Calculated properties

Formula & Symmetry & Case & Theory & Remark & Result \\
\hline
Al6AsN5 & P31m & - & SG4 & doubtful & harmonic mean of the directional hole effective masses 1.565 mₑ \\
(11-20)-oriented Pb4SnS5 surface & R-3m & 4.2-Å-thick slab & DFT-HSE06 & - & ionization energy 5.06 eV \\
potassium hexafluoroiridate(IV) (K2IrF6) & P-3m1 & neutral He_i, supercell size: 27 atoms, reference: pure elements & SevenNet-0 (machine-learned potential) & - & formation energy -0.03 eV \\
zinc-blende aluminum antimonide & - & Li_Al, 1-in-27 replacement & DFT-r2SCAN & doubtful: the moment doesn't fit the electron count, so bands are partly filled on this k-mesh & net spin magnetic moment per cell 1.25 μB; largest atomic spin magnetic moment 0.099 μB \\